{"formula": "individual cobalt adatom on a two-monolayer pseudomorphic molybdenum film on Ru(0001)", "xc": "transition-state theory on RPBE with r²SCAN+rVV10's prefactor", "remark": "not checked against measurements; functionals disagree on its spin; the added element's arrangement is assumed", "rate per path of hopping in the second easiest direction (25 °C) [s⁻¹]": 210000, "rate per path of hopping in the second easiest direction (100 °C) [s⁻¹]": 5.3e+06, "rate per path of hopping in the second easiest direction (250 °C) [s⁻¹]": 2.2e+08, "rate per path of hopping in the second easiest direction (400 °C) [s⁻¹]": 1.7e+09}
{"formula": "InGaZnO₄", "sg": "P2/m, no. 10", "case": "tungsten at the indium position, Ga and Zn ordered in rows, charge +1, spin 1, on the In site with 6 O at a mean 2.19 Å, about C2h symmetry, nucleus: In with 6 O at 2.14 to 2.24 Å, 3.33 Å from the atom with the most spin, mean of 4 alike", "xc": "HSE06", "remark": "sensitive to the k-mesh; the isotropic part lacks core polarization", "principal ¹¹⁵In hyperfine value (smallest in size) [MHz]": 231, "principal ¹¹⁵In hyperfine value (middle in size) [MHz]": 232, "principal ¹¹⁵In hyperfine value (largest in size) [MHz]": 240}
{"formula": "clean Ir(111)", "case": "C atom (in C5H4; bonded to H and 2 C, and to Ir of the surface; C-C 1.48 to 1.49 Å, C-surface Ir 2.08 Å; one of 2 alike) of the adsorbed product of the step C5H5* → C5H4* + H* (earlier: Cp is adsorbed alone), surface coverage 0.98 nm⁻²", "xc": "PBEsol ΔSCF on r²SCAN+rVV10 geometries", "remark": "its lab check passed, but had no case like this; the product may have lower forms", "core-level C 1s binding energy (from the Fermi level, calibrated to one measured line) [eV]": 283.99}
{"formula": "SiO₂ (amorphous, dried, strained and exposed Si, free OH: 1.4/nm²)", "case": "C atom (bonded to H, 2 C and Ru, and to Si of the surface) of intact adsorbed (benzene)(1,3-cyclohexadiene)ruthenium, surface coverage 0.69 nm⁻²", "xc": "r²SCAN ΔSCF on r²SCAN+rVV10 geometries", "remark": "its lab check passed, but had no case like this; one small patch, and a learned potential made the glass; the surface is metastable, as it has a lower form", "core-level C 1s binding energy (from the vacuum level of the adsorbate-free surface, calibrated to one measured line) [eV]": 291.05}
{"formula": "a single Ga adatom on bare NiSi(010), in the setting Pnma, whose b is the shortest axis", "xc": "r²SCAN+rVV10", "remark": "probably depends on the cell's size; the thin slab distorts; the surface is metastable, as it has a lower form", "distance to the nearest Si atom (at its lowest site) [Å]": 2.42, "height above the clean surface's outermost atom (at its lowest site) [Å]": 1.07, "Bader charge (at its lowest site) [e]": 0.28, "magnitude of its Hirshfeld spin moment (at its lowest site) [μB]": 0.00}
{"formula": "c-Si (Fd-3m) containing 1.5×10²¹ Mn atoms per cm³ on lattice sites (3.12 at.%)", "case": "periodic neutral impurities, r2SCAN lattice of the undoped host, spin-orbit coupling neglected", "xc": "HSE06 on r²SCAN geometries", "remark": "not checked against measurements; unreliable, as the coarse k-mesh may polarize the carriers falsely; its carriers are neither clearly free nor bound", "spin splitting of the conduction band edge (minority minus majority) [eV]": -0.180}
{"formula": "4H-SiC", "case": "arsenic at the silicon position adjacent to chlorine at the carbon position, 4H polytype, charge +2, on the Si site with 4 C at 1.89 to 1.90 Å and the C site with 4 Si at 1.89 Å, atom: As with 3 C at 1.91 to 1.92 Å and 2 Si at 2.47 Å, part of the defect", "xc": "PBEsol ΔSCF on r²SCAN geometries", "remark": "such values missed their lab check", "core-level As 3d binding-energy shift (relative to As on Si's site at charge +1) [eV]": -1.20}
{"formula": "hydroxylated monoclinic ZrO₂(001), with 7.5 bridging OH per nm², after replacing 7.5 OH per nm² by Br", "case": "reaction OH(surface) + HBr(g) → Br(surface) + H2O(g), 1.07 nm^2 surface supercell", "xc": "RPBE//r²SCAN+rVV10", "remark": "not checked against measurements", "mean reaction energy (from zero up to this coverage) [eV]": 0.37, "mean reaction energy (from 5.6 per nm² up to this coverage) [eV]": 1.24}
{"formula": "the gas-phase ligand exchange Ta(N(CH3)2)5 + SiH2Cl2 → Ta(N(CH3)2)4Cl + SiH2ClN(CH3)2", "xc": "PW6B95-D3(BJ)//ωB97X-D3(BJ)", "remark": "not checked against measurements", "transition-state enthalpy at 298 K (relative to the separated reactants, singlet path, step 2 of 2) [kJ/mol]": -29.7}
{"formula": "reaction ScCp3(g) + 3/2 [AlCl3]2(g) + 6 H2(g) → Al3Sc(s) + 3 CpH(g) + 9 HCl(g)", "xc": "ωB97M-V with measured sublimation enthalpies and rev-vdW-DF2's formation energy of the solid", "remark": "this method missed its lab check", "reaction enthalpy at 298 K [eV]": 12.92}
{"formula": "Janus monolayer SnSiTe₂ of SnS type with Si–Te in the top sublayer and Sn–Te in the bottom sublayer", "case": "after relaxation of an initially polar structure", "xc": "HSE06 on r²SCAN+rVV10 geometries", "remark": "not checked against measurements; another form is lower than the polar one", "calculated band gap [eV]": 0.95}
{"formula": "the gas-phase protolysis Hf(CH3O)3F + CH3OH → Hf(CH3O)4 + HF", "xc": "r²SCAN-D4//ωB97X-D3(BJ)", "remark": "the same calculation in ωB97M-V missed its lab check on transition metals' reaction enthalpies", "reaction enthalpy at 298 K [kJ/mol]": 51.2}
{"formula": "Ge(110), with one H on each top Ge atom", "case": "etch step (*Ge)(*GeH)2Ge• + ClF3(g) → (*Ge)(*GeH)2GeF + ClF2(g) (the dangling bond taking F from ClF3), 1.36 nm² cell", "xc": "RPBE//r²SCAN+rVV10", "remark": "not checked against measurements; other bonds change too", "reaction energy (from the separated reactants to the adsorbed products, before desorption) [eV]": -4.19}
{"formula": "sphalerite-type ZnS with Mg occupying 50% of the cation sublattice", "case": "zero stress, one Zn₂₄Mg₂₄S₄₈ special quasirandom structure (SQS)", "xc": "PBEsol", "remark": "the same calculation in HSE06 missed its lab check", "calculated band gap (counting any defect levels) [eV]": 2.60}
{"formula": "non-crystalline As₂Se₃", "case": "one CO molecule, single-cell bottleneck, center-to-nearest-atom distance 2.24 Å in the pristine glass, closest approach 2.77 Å between C and As", "xc": "r²SCAN+rVV10", "remark": "not checked against measurements; a learned potential made the glass; one of the path's saddles is unconfirmed, so the barrier may be too low; a lower path may be missing", "barrier to permeation (highest point of the easiest path through the glass, relative to the free gas) [eV]": 0.88, "barrier to diffusion (highest point of the easiest path through the glass, relative to the lowest site) [eV]": 1.04, "zero-point correction to the barrier to permeation [eV]": 0.03}
{"formula": "non-crystalline TeO₂", "case": "reaction Te-O + H2O → Te-OH + H-O of one molecule with one Te-O bond, at a typical Te–O–Te linkage of 119°, breaking bond 2.02 Å, target Te bonded to 4 O, leaving O to 2 Te", "xc": "r²SCAN+rVV10", "remark": "this method missed its lab check on reaction energies; a learned potential made the glass; the attacked bond doesn't fully break", "free energy of reaction (each gas at 1 bar, 25 °C) [eV]": 0.90, "free energy of reaction (each gas at 1 bar, 400 °C) [eV]": 1.53, "free energy of reaction (each gas at 1 bar, 900 °C) [eV]": 2.32}
{"formula": "dissociation of SiH₂I₂* into SiH₂I* and I* on the Si-terminated (112) surface of tetragonal MoSi₂ precovered with 5.6 I atoms/nm²", "case": "cell cross-section 1.24 nm^2", "xc": "r²SCAN+rVV10//rev-vdW-DF2", "remark": "the same calculation in rev-vdW-DF2 missed its lab check on clean surfaces' barriers; the surface itself rearranges; the barrier may be far too high, as the path may not begin at the reactant's lowest pose; the layer rearranges into a higher form than its reference, and a lower one may exist; the search may have missed a lower arrangement of the layer", "activation barrier from the adsorbed reactant [eV]": 1.39}
{"formula": "Pt_i in amorphous TiSi", "case": "relaxed from the largest voids, site-averaged", "xc": "r2SCAN", "remark": "not checked against measurements; a learned potential made the glass", "solution energy (against bulk Pt) [eV]": -1.35}
{"formula": "SiO₂ on fully strained Si₀.₇₅Ge₀.₂₅(001) (a∥ = a_Si)", "case": "Si dangling bond (backed by two Si and one Ge, a centre of the Pb family) near the interface, 0.9 Å into the Si0.75Ge0.25 from interface 1, total charge 0, reaction: Si-F + H2O → Si-OH + HF", "xc": "HSE06 + transition-state theory with a kT/h prefactor", "remark": "one path at one site in one model; not checked against measurements", "log10 of the zero-point-corrected reverse rate per second (at 125 °C)": 1.6, "log10 of the zero-point-corrected reverse rate per second (at 400 °C)": 6.5}
{"formula": "bromellite (BeO)", "case": "niobium at the beryllium position", "xc": "r2SCAN", "remark": "this charge state isn't settled; may be far off, from a poor partition", "Bader charge of the Nb atom (defect charge 0) [e]": 1.47}
{"formula": "(111) surface of CaF₂", "case": "reaction Ca(C2H5)* + F* + Zn(C2H5)2(g) → Ca(C2H5)2* + ZnF(C2H5)(g) at a top Ca atom (originally bonded to 7 F), 1.52 nm^2 surface supercell", "xc": "rev-vdW-DF2//r²SCAN+rVV10", "remark": "not checked against measurements", "reaction energy of the ligand's uptake [eV]": 2.03}
{"formula": "Pd2Al3", "sg": "P-3m1", "case": "free-standing 0.44 nm diameter [0001] nanowire, 5 atoms per repeat, as Al3Pd2, 300 K, current along the wire", "xc": "r2SCAN", "remark": "not checked against measurements; very sensitive to the Fermi level", "ballistic conductance [G₀]": 1.15, "ballistic conductance per cross-sectional area [×10¹⁵ S/m²]": 0.577, "ratio to the bulk's ballistic conductance per area": 1.33, "ratio to the bulk's conductivity (at the same constant relaxation time)": 0.970}
{"formula": "aqueous-phase deprotonation step [Au(C₂H₄NO₂)(H₂O)] → [Au(C₂H₄NO₂)(OH)]⁻ + H⁺", "case": "ligand, in any protonation state: glycinate", "xc": "ωB97M-V/C-PCM//B3LYP-D4 with no outer waters and a literature proton hydration energy", "remark": "the same calculation in ωB97M-V/SMD missed its lab check", "pKa at 25 °C": 3.7}
{"formula": "ferroelectric orthorhombic HfO₂", "case": "scandium at the hafnium position adjacent to tantalum at the hafnium position, charge -1, spin 1/2, about C1 symmetry, nucleus: O with 1 Ta at 2.13 Å and 3 Hf at 2.13 to 2.24 Å, 2.13 Å from the atom with the most spin", "xc": "r²SCAN on HSE06 geometries", "remark": "the electron may be partly the host's own", "quadrupole coupling eQVzz/h of ¹⁷O [MHz]": 0.93, "net spin on the atom (in its Voronoi cell) [electrons]": 0.039}
{"formula": "clean Pt(111)", "case": "C atom (bonded to 3 H and Si; one of 3 alike) of intact adsorbed SiMe3(NMe2), surface coverage 0.94 nm⁻²", "xc": "r²SCAN+rVV10", "shortest bond length C-H [Å]": 1.09, "longest bond length C-H [Å]": 1.10, "bond length C-Si [Å]": 1.85, "height above the adsorbate-free surface's top heavy atom [Å]": 3.3}
{"formula": "the reaction Si3H8* → SiH3SiH2SiH2* + H* on Si-terminated Mo3Si(110) precovered with 17.0 O per nm²", "case": "1.35 nm² cell", "xc": "r²SCAN+rVV10//rev-vdW-DF2", "remark": "the same calculation in rev-vdW-DF2 missed its lab check on clean surfaces' barriers; the layer has a lower arrangement that the search missed; the surface itself rearranges; counts from the reactant's rearranged layer; the top may be too high, as its layer is in a higher form than the reactant's; the search may have missed a lower arrangement of the layer; may include a further rebuilding of the surface; a lower path, on which other bonds change too, may exist; it binds differently on the clean surface", "energy of the transition state less that on the clean surface, both relative to the gas [eV]": 2.59}
{"formula": "initial intermediate in aqueous-phase Si–O bond breaking by HF in the Si(OH)₂F–OSi(OH)₃ cluster model of SiO₂", "case": "2 further explicit waters, etchant at 1 mol/L, associative path; at this point: adduct", "xc": "B3LYP-D4/C-PCM", "Si-O distance (bond to the leaving group) [Å]": 1.669}
{"formula": "amorphous In-Ga-Zn oxide (In:Ga:Zn = 1:4:1)", "case": "Zn atom (bonded to 5 O; 2.75 Å from the defect) at an O vacancy holding one H (charge -1; as H on metal; the missing O was bonded to 1 In, 2 Ga and 1 Zn; nearest metals Zn at 2.1 Å, In at 2.2 Å, Ga at 2.2 Å, Ga at 2.8 Å and Zn at 3.1 Å)", "xc": "LAK on r²SCAN geometries", "remark": "such values missed their lab check; a learned potential made the glass; it may ionize in a larger cell; metals trap two of the electrons, and in HSE06 such forms are almost never as stable as charge +1", "quadrupole coupling C_Q of ⁶⁷Zn [MHz]": -13.9}
{"formula": "β-Si₃N₄(0001) termination carrying 6.0 NH₂ + 6.0 NH per nm²", "case": "W atom (in C8H20N3W; bonded to 3 N, and to N of the surface) of the adsorbed product of the step N-W(NtBu)2(NMe2)* + NH3 → N-W(NtBu)2(NH2)* + HNMe2 (earlier: W(NtBu)2(NMe2)2 binds at N-H and loses NMe2 as HNMe2), surface coverage 0.67 nm⁻²", "xc": "HSE06 ΔSCF on r²SCAN+rVV10 geometries", "remark": "not checked against measurements; the product may have lower forms; less sure for a transition metal in a compound", "core-level W 4f7/2 binding-energy shift (relative to W bonded to 4 N in gaseous W(NtBu)2(NMe2)2) [eV]": -0.68}
{"formula": "Si vacancy near the HfSiO₄/Si(001) interface", "case": "interface 1: upper (001) face of Si next to HfSiO₄, distance into Si: 8.6 Å, site coordination: 4 Si", "xc": "HSE06", "remark": "one site in one model; the defect moves or rebonds away from this site; not converged with the cell's size; this method missed its lab check", "transition level above valence band of Si (0/-1) [eV]": 0.65, "transition level below conduction band of Si (0/-1) [eV]": 0.48, "transition level above valence band of amorphous HfSiO4 (0/-1) [eV]": 3.49, "transition level below conduction band of amorphous HfSiO4 (0/-1) [eV]": 2.41, "transition level above valence band of Si (-1/-2) [eV]": 1.02, "transition level below conduction band of Si (-1/-2) [eV]": 0.11}
{"formula": "ZrSiO₄", "sg": "I4₁/amd, no. 141", "case": "magnesium at the silicon position", "xc": "HSE06", "remark": "this charge state isn't settled", "distance from the Mg atom to its nearest neighbour, O (charge +4) [Å]": 1.91, "displacement of the Mg atom from the lattice site (charge +4) [Å]": 2.13, "distance from the Mg atom to its nearest neighbour, O (charge +3) [Å]": 1.84, "displacement of the Mg atom from the lattice site (charge +3) [Å]": 1.98, "distance from the Mg atom to its nearest neighbour, O (charge +2) [Å]": 1.83, "displacement of the Mg atom from the lattice site (charge +2) [Å]": 1.74}
{"formula": "alpha-Al2O3", "sg": "R-3c", "case": "La on Al's site next to interstitial O, charge +2, spin 1, about C1 symmetry, nucleus: O with 1 O at 1.32 Å, 2 Al at 1.88 to 2.11 Å and 1 La at 2.60 Å, 5.15 Å from the atom with the most spin", "xc": "HSE06", "isotropic ¹⁷O hyperfine coupling a [MHz]": -12.8, "axial ¹⁷O hyperfine coupling b (A∥ = a + 2b) [MHz]": -27.3, "quadrupole coupling eQVzz/h of ¹⁷O [MHz]": -14.9, "field-gradient asymmetry η": 0.73, "net spin on the atom (in its Voronoi cell) [electrons]": 0.285, "net s spin on the atom (in its PAW sphere) [electrons]": 0.005}